1. reaction Ru(PhEt)(chd)* + O* → Ru(chd)* + cyclo[C(CH2CH3)(O)CHCHCHCHCH]* on Ru(0001) precovered with 7.5 O per nm², 1.59 nm² cell, PhEt: ethylbenzene, chd: 1,3-cyclohexadiene: harmonic transition-state theory on rev-vdW-DF2 (remark: this method missed its lab check on clean surfaces' barriers; only an estimate, as no saddle converged; may be too fast, as any rise to the separated fragments isn't counted) log10 of the forward rate constant in s⁻¹ (200 °C, per site at unit coverages) -10.4, log10 of the forward rate constant in s⁻¹ (300 °C, per site at unit coverages) -6.3, log10 of the forward rate constant in s⁻¹ (400 °C, per site at unit coverages) -3.4
2. surface reaction Si₃H₈* + F* → SiH₃SiH₂SiH₂* + HF* on the Si-terminated (112) surface of tetragonal MoSi₂: harmonic transition-state theory on r2SCAN+rVV10//rev-vdW-DF2 (remark: the same calculation in rev-vdW-DF2 missed its lab check on barriers) log10 of the forward rate constant in s⁻¹ (200 °C, per site at unit coverages) -8.9, log10 of the forward rate constant in s⁻¹ (300 °C, per site at unit coverages) -5.3, log10 of the forward rate constant in s⁻¹ (400 °C, per site at unit coverages) -2.7, log10 of the backward rate constant in s⁻¹ (300 °C, per site at unit coverages) 2.0
3. RuCl₂(CO)* dissociation to RuCl(CO)* + Cl* over the Ru/Si-terminated CsCl-type RuSi(110) slab: harmonic transition-state theory on rev-vdW-DF2 (remark: this method missed its lab check on barriers; the saddle has no imaginary mode on a rigid slab) log10 of the forward rate constant in s⁻¹ (200 °C) 10.8, log10 of the forward rate constant in s⁻¹ (300 °C) 11.2, log10 of the forward rate constant in s⁻¹ (400 °C) 11.5, log10 of the backward rate constant in s⁻¹ (300 °C, per site at unit coverages) 11.4
4. fragmentation of surface-bound Mo(NH₂)Cl into surface-bound MoCl and NH₂ on the (001) face of beta-Mo₂N terminated by molybdenum and nitrogen: harmonic transition-state theory on r2SCAN+rVV10//rev-vdW-DF2 (remark: the same calculation in rev-vdW-DF2 missed its lab check on barriers; the program warned about an electronic state) log10 of the forward rate constant in s⁻¹ (200 °C) 1.3, log10 of the forward rate constant in s⁻¹ (300 °C) 3.5, log10 of the forward rate constant in s⁻¹ (400 °C) 5.1
5. reaction (Cp)* → CHCHCHCHCH* on N/Ti-terminated TiN(100): harmonic transition-state theory on rev-vdW-DF2 (remark: this method missed its lab check on barriers) log10 of the forward rate constant in s⁻¹ (200 °C) -12.8, log10 of the forward rate constant in s⁻¹ (300 °C) -8.4, log10 of the forward rate constant in s⁻¹ (400 °C) -5.3, log10 of the backward rate constant in s⁻¹ (300 °C) 11.0
6. reaction Mo(CH2CHCH2)Cp(CO)2* + O* → Mo(cyclo[CCHCHCHCH])(CH2CHCH2)(CO)2* + OH* on Mo(111): harmonic transition-state theory on r2SCAN+rVV10//rev-vdW-DF2 (remark: the same calculation in rev-vdW-DF2 missed its lab check on barriers; a lower minimum lies just before the saddle) log10 of the forward rate constant in s⁻¹ (200 °C, per site at unit coverages) 8.5, log10 of the forward rate constant in s⁻¹ (300 °C, per site at unit coverages) 9.3, log10 of the forward rate constant in s⁻¹ (400 °C, per site at unit coverages) 9.8
7. the reaction IrCp(CO)2* → IrCp(CO)* + CO* on Ir(211): harmonic transition-state theory on r2SCAN+rVV10//rev-vdW-DF2 (remark: the same calculation in rev-vdW-DF2 missed its lab check on barriers; a pose with a barely broken bond is lower; it probably has a faster way to split) log10 of the forward rate constant in s⁻¹ (200 °C) 12.5, log10 of the forward rate constant in s⁻¹ (300 °C) 12.6, log10 of the forward rate constant in s⁻¹ (400 °C) 12.7
8. splitting of surface-bound RhI into adsorbed rhodium and iodine atoms on Rh(111): harmonic transition-state theory on RPBE//rev-vdW-DF2 log10 of the forward rate constant in s⁻¹ (200 °C) 10.3, log10 of the forward rate constant in s⁻¹ (300 °C) 10.7, log10 of the forward rate constant in s⁻¹ (400 °C) 10.9, log10 of the backward rate constant in s⁻¹ (300 °C, per site at unit coverages) 11.2
9. the reaction SiCl3N(CH3)2* → SiCl2N(CH3)2* + Cl* on Si-terminated Mo3Si(110): harmonic transition-state theory on optB88-vdW//rev-vdW-DF2 (remark: the same calculation in rev-vdW-DF2 missed its lab check on barriers; an adsorbed state has a lower form, perhaps behind a barrier) log10 of the forward rate constant in s⁻¹ (200 °C) 6.2, log10 of the forward rate constant in s⁻¹ (300 °C) 7.1, log10 of the forward rate constant in s⁻¹ (400 °C) 7.7
10. surface reaction cyclo[CH₂CH₂CH₂CH₂CH₂CH](ads) → cyclo[CH₂CH₂CH₂CH₂CHCH](ads) + H(ads) on W(110): harmonic transition-state theory on r2SCAN+rVV10//rev-vdW-DF2 (remark: the same calculation in rev-vdW-DF2 missed its lab check on barriers) log10 of the forward rate constant in s⁻¹ (200 °C) 13.0, log10 of the forward rate constant in s⁻¹ (300 °C) 13.0, log10 of the forward rate constant in s⁻¹ (400 °C) 13.0, log10 of the backward rate constant in s⁻¹ (300 °C, per site at unit coverages) 2.3
11. reaction Ni(acac)* → Ni(CH3C(O)CHC(CH2)O)* + H* on Si-terminated NiSi2(111), acac: acetylacetonate: harmonic transition-state theory on RPBE//rev-vdW-DF2 (remark: the barrier may be far too high, as the path may not begin at the reactant's lowest pose) log10 of the forward rate constant in s⁻¹ (200 °C) 1.6, log10 of the forward rate constant in s⁻¹ (300 °C) 3.6, log10 of the forward rate constant in s⁻¹ (400 °C) 5.1, log10 of the backward rate constant in s⁻¹ (300 °C, per site at unit coverages) 3.2
12. decomposition of surface-bound CH to surface-bound carbon and hydrogen atoms on aluminum/iridium-terminated IrAl(110): harmonic transition-state theory on rev-vdW-DF2 (remark: this method missed its lab check on barriers; the surface itself rearranges) log10 of the forward rate constant in s⁻¹ (200 °C) -0.3, log10 of the forward rate constant in s⁻¹ (300 °C) 2.0, log10 of the forward rate constant in s⁻¹ (400 °C) 3.6, log10 of the backward rate constant in s⁻¹ (300 °C, per site at unit coverages) 4.2
13. CHCHCCH* dissociation to CHCCHC* + H* at the (111) surface of copper: harmonic transition-state theory on r2SCAN+rVV10//rev-vdW-DF2 (remark: the same calculation in rev-vdW-DF2 missed its lab check on barriers) log10 of the forward rate constant in s⁻¹ (200 °C) -3.0, log10 of the forward rate constant in s⁻¹ (300 °C) -0.2, log10 of the forward rate constant in s⁻¹ (400 °C) 1.8, log10 of the backward rate constant in s⁻¹ (300 °C, per site at unit coverages) 7.0
14. surface reaction CH₂OH_ads → HCHO_ads + H_ads on NiSi(111), Ni/Si termination: harmonic transition-state theory on optB88-vdW//rev-vdW-DF2 (remark: the same calculation in rev-vdW-DF2 missed its lab check on barriers) log10 of the forward rate constant in s⁻¹ (200 °C) 10.5, log10 of the forward rate constant in s⁻¹ (300 °C) 10.9, log10 of the forward rate constant in s⁻¹ (400 °C) 11.2, log10 of the backward rate constant in s⁻¹ (300 °C, per site at unit coverages) 0.6
15. reaction Si2Cl6* → 2 SiCl3* on Si-terminated C54-TiSi2(111): harmonic transition-state theory on RPBE//rev-vdW-DF2 (remark: only an estimate, as no saddle converged; the reactant is unbound in this method, so this means little) log10 of the forward rate constant in s⁻¹ (200 °C) -2.7, log10 of the forward rate constant in s⁻¹ (300 °C) 0.1, log10 of the forward rate constant in s⁻¹ (400 °C) 2.1
16. the reaction TiI3* → TiI2* + I* on Al-terminated Al3Ti(110): harmonic transition-state theory on rev-vdW-DF2 (remark: this method missed its lab check on barriers) log10 of the forward rate constant in s⁻¹ (200 °C) 8.6, log10 of the forward rate constant in s⁻¹ (300 °C) 9.3, log10 of the forward rate constant in s⁻¹ (400 °C) 9.7, log10 of the backward rate constant in s⁻¹ (300 °C, per site at unit coverages) 10.6
17. surface reaction PtF(ads) + H(ads) → Pt(ads) + HF(ads) on Si-terminated PtSi(011) (b < a < c setting): harmonic transition-state theory on r2SCAN+rVV10//rev-vdW-DF2 (remark: the same calculation in rev-vdW-DF2 missed its lab check on barriers) log10 of the forward rate constant in s⁻¹ (200 °C, per site at unit coverages) -3.6, log10 of the forward rate constant in s⁻¹ (300 °C, per site at unit coverages) -0.8, log10 of the forward rate constant in s⁻¹ (400 °C, per site at unit coverages) 1.1, log10 of the backward rate constant in s⁻¹ (300 °C, per site at unit coverages) 6.0